Q: What does GGA-PBEsol give for ScAu₆Zn (space group P4/mmm)?
A: The energy of formation is -0.33 eV/atom.